compound, symmetry, functional, formation energy [eV atom⁻¹]
BrFRa, "P4/nmm, #129", r2SCAN+rVV10, -3.4